Computed values

near-interfacial C-site Si in the SiO2/4H-SiC(1-100) system, site coordinated to 4 Si in the 4H-SiC layer, at a distance of 0.7 Å from interface 1
functional: TASK
remark: one site in one model; includes a wider rearrangement of the stack; the same calculation in HSE06 missed its lab check
+2/+1 trap level above the valence band edge of 4H-SiC: 0.31 eV